Computed values

| crystal | space group | case | functional | remark | result |
|---|---|---|---|---|---|
| cubic perovskite NbSrO3 | - | ε_[110] = -1.5%, uniaxial | r²SCAN | - | strain energy E_s 1.779 meV/atom; uniaxial stress (tension positive) -2.946 GPa |
| ordered Mg0.25Zn0.75O | No. 121 | (100)-plane biaxial strain: +1.5% | PET-OMat-S+D3(BJ) (machine-learned potential) | - | strain energy E_s 1.757 meV/atom; average in-plane stress (tensile positive) 1.524 GPa |
| SnPdNiAu | No. 156 | (11-20)-plane biaxial strain: -1% | GGA-PBE | - | strain energy E_s 1.335 meV/atom; average in-plane stress (tensile positive) -0.885 GPa |
| natroxalate (NaCO2) | - | ε_[010] = +0.5%, uniaxial | PET-OMAD-S (machine-learned potential) | - | strain energy E_s 0.065 meV/atom; uniaxial stress (tension positive) 0.380 GPa |
| ordered Ge1.5Si1.5N4 | No. 9 | sheared by +1.5% between the [010] and [001] axes | PET-MAD-S 1.6 (machine-learned potential) | - | strain energy E_s 0.856 meV/atom; tangential stress 1.610 GPa |
| PbZrBa2O6 | No. 225 | (001)-plane biaxial strain: -3% | PET-OMat-S (machine-learned potential) | - | strain energy E_s 25.01 meV/atom; average in-plane stress (tensile positive) -9.088 GPa |
| stannite SnZnCu2S4 | - | ε_[001] = +0.8%, uniaxial | MACE-MPA-0+D3(BJ) (machine-learned potential) | - | strain energy E_s 0.160 meV/atom; uniaxial stress (tension positive) 0.322 GPa |
| ordered ZnSe0.5Te0.5 | No. 160 | ε_[0001] = +1%, uniaxial | Stillinger-Weber (force field) | - | strain energy E_s 0.750 meV/atom; uniaxial stress (tension positive) 0.940 GPa |
| gamma-Mg2SiO4 | - | sheared by +1.8% between the [001] and [110] axes | MACE-MPA-0 (machine-learned potential) | - | strain energy E_s 1.197 meV/atom; tangential stress 2.181 GPa |
| MnP-type PdSi | - | (001)-plane biaxial strain: +1.5% | PET-OMAD-S (machine-learned potential) | - | strain energy E_s 3.784 meV/atom; average in-plane stress (tensile positive) 2.684 GPa |
| Ni2AlAs | Pmn21 | +1.6% biaxial strain in the (001) plane | PET-OMAD-S (machine-learned potential) | - | strain energy E_s 3.052 meV/atom; average in-plane stress (tensile positive) 2.272 GPa |
| Fe3InO6 | No. 146 | +3% (0001) biaxial strain, out-of-plane dimension fixed | PET-OMat-S (machine-learned potential) | - | strain energy E_s 25.93 meV/atom; average in-plane stress (tensile positive) 11.55 GPa |
| AlScO3 | No. 161 | (0001)-plane biaxial strain: +3% | MACE-MPA-0 (machine-learned potential) | - | strain energy E_s 24.82 meV/atom; average in-plane stress (tensile positive) 12.85 GPa |
| NaCl-type InAs | - | (111)-plane biaxial strain: +0.8% | SevenNet-l3i5 (machine-learned potential) | - | strain energy E_s 0.652 meV/atom; average in-plane stress (tensile positive) 0.542 GPa |
| LaBN2 | P-1 | +3% biaxial strain in the (010) plane, other dimensions held | GGA-PBEsol | - | strain energy E_s 21.92 meV/atom; average in-plane stress (tensile positive) 9.049 GPa |
| Sn3CdPb2Te6 | No. 123 | ε_[110] = +0.5%, uniaxial | MACE-MPA-0 (machine-learned potential) | - | strain energy E_s 0.214 meV/atom; uniaxial stress (tension positive) 0.409 GPa |
| Nb8CN7 | C2/m | +0.5% uniaxial strain along [100] | PET-OMAD-S (machine-learned potential) | - | strain energy E_s 0.330 meV/atom; uniaxial stress (tension positive) 2.014 GPa |
| ScYSi2O7 | No. 5 | ε_[100] = -1%, uniaxial | GGA-PBEsol | - | strain energy E_s 0.893 meV/atom; uniaxial stress (tension positive) -2.221 GPa |
| ordered Hg0.25Zn0.75S | No. 156 | (10-10)-plane biaxial strain: +1% | Stillinger-Weber (force field) | - | strain energy E_s 1.504 meV/atom; average in-plane stress (tensile positive) 1.127 GPa |
| graphite (C) | No. 194 | (0001)-plane biaxial strain: +2% | r²SCAN+rVV10 | - | strain energy E_s 26.80 meV/atom; average in-plane stress (tensile positive) 23.47 GPa |
| Hg3CdMg2O6 | No. 146 | (0001)-plane biaxial strain: -1% | r²SCAN+rVV10 | - | strain energy E_s 0.983 meV/atom; average in-plane stress (tensile positive) -1.071 GPa |
| ordered Cd0.2Zn0.8Se | No. 119 | ε_[001] = -3%, uniaxial | MACE-MPA-0 (machine-learned potential) | - | strain energy E_s 2.459 meV/atom; uniaxial stress (tension positive) -0.999 GPa |
| Al3Zr4C6 | No. 194 | ε_[0001] = -3%, uniaxial | MACE-MPA-0 (machine-learned potential) | - | strain energy E_s 11.30 meV/atom; uniaxial stress (tension positive) -9.615 GPa |
| β-tridymite SiO2 | No. 194 | ε_[1-100] = -3%, uniaxial | GGA-PBEsol | - | strain energy E_s 7.106 meV/atom; uniaxial stress (tension positive) -4.367 GPa |
| CuAu-ordered GaP0.5As0.5 | - | (001)-plane biaxial strain: +0.5% | r²SCAN+rVV10 | - | strain energy E_s 0.392 meV/atom; average in-plane stress (tensile positive) 0.726 GPa |
| NiPd | No. 164 | -3% (0001) biaxial strain, out-of-plane dimension fixed | MEAM (force field) | - | strain energy E_s 38.67 meV/atom; average in-plane stress (tensile positive) -17.37 GPa |
| SnKCsCl6 | No. 216 | ε_[001] = -1.6%, uniaxial | rev-vdW-DF2 | - | strain energy E_s 0.354 meV/atom; uniaxial stress (tension positive) -0.238 GPa |
| Mn2CoNiSb2 | R3m | -0.8% biaxial strain in the (11-20) plane | MACE-MPA-0 (machine-learned potential) | - | strain energy E_s 1.500 meV/atom; average in-plane stress (tensile positive) -1.796 GPa |
| CsSnI2Br | P4/mmm | +2.4% biaxial strain in the (001) plane, other dimensions held | LDA | doubtful | strain energy E_s 7.766 meV/atom |
| NiCo3Fe2 | No. 156 | (11-20)-plane biaxial strain: +3% | EAM (force field) | - | strain energy E_s 16.60 meV/atom; average in-plane stress (tensile positive) 7.492 GPa |
| SnPbK2O3 | No. 5 | (001)-plane biaxial strain: -1% | PBE+D3(BJ) | - | strain energy E_s 0.732 meV/atom; average in-plane stress (tensile positive) -0.552 GPa |
| Sn3Ti2O10 | No. 65 | sheared by +1.5% between the [001] and [010] axes | CHGNet 0.3.0 (machine-learned potential) | - | strain energy E_s 0.462 meV/atom; tangential stress 0.844 GPa |